First-principles data

optB88-vdW run on trigonal MoTiSi2C4 (P3m1, trigonal), at 8 GPa finished: electronic density of states near the Fermi level (within about 0.2 eV) = 0.261 states/eV per atom
rVV10 run on trigonal nickel rhenium oxide NiRe2O8 (P-3m1, trigonal) finished: ΔE_f = -1.63 eV per atom